Simulation summary

A complex of an O vacancy and a Mg-on-Hf substitution in ferroelectric orthorhombic HfO2 (charge +1, spin 1/2, on the O site with 3 Hf at a mean 2.10 Å, about C1 symmetry, nucleus: O with 2 Hf at 2.14 to 2.24 Å and 1 Mg at 2.24 Å, with the most spin) was studied in DFT-HSE06 (remark: this charge is never the stable one; the electron may be partly the host's own), where its isotropic ¹⁷O hyperfine constant A_iso equals -47.7 MHz, its anisotropic part b of the ¹⁷O hyperfine interaction (A∥ = a_iso + 2b) equals -125 MHz, its ¹⁷O CQ equals -14.2 MHz, its electric field gradient asymmetry parameter equals 0.10, its net unpaired spin inside the atomic Voronoi polyhedron equals 0.834 electrons and its s-projected spin magnetization within the atom's PAW sphere equals 0.012 electrons.